DFT results

At the r2SCAN+rVV10//rev-vdW-DF2 level, CH₃C adsorbed on Si-terminated tetragonal WSi₂(112) (1.24 nm² surface supercell) (remark: not checked against measurements; the surface itself rearranges) shows a mean formation energy per adsorbate (5.6 per nm², against CH4(g) and H2(g)) of 1.83 eV, a mean formation energy per adsorbate (6.4 per nm², against CH4(g) and H2(g)) of 1.90 eV, a mean formation energy per adsorbate (8.0 per nm², against CH4(g) and H2(g)) of 2.05 eV and a mean formation energy per adsorbate (8.8 per nm², against CH4(g) and H2(g)) of 2.20 eV.